Calculated properties

r2SCAN meta-GGA run on Sr₂BiPoO₆ (P2₁/c, #14) finished: nearest neighbours (Po–O) = 2.19 Å, nearest neighbours (Bi–O) = 2.27 Å, nearest neighbours (Sr–O) = 2.51 Å
r2SCAN meta-GGA run on AgSeO₄ (Pnma, #62) finished: nearest neighbours (Se–O) = 1.62 Å, nearest neighbours (Ag–O) = 2.12 Å
r2SCAN meta-GGA run on KMg₄(PO₄)₃ (Pnnm, #58) finished: nearest neighbours (P–O) = 1.51 Å, nearest neighbours (Mg–O) = 1.94 Å, nearest neighbours (K–O) = 2.75 Å
r2SCAN meta-GGA run on BaSr₈ (I4/mmm, #139) finished: nearest neighbours (Sr–Sr) = 4.30 Å, nearest neighbours (Ba–Sr) = 4.38 Å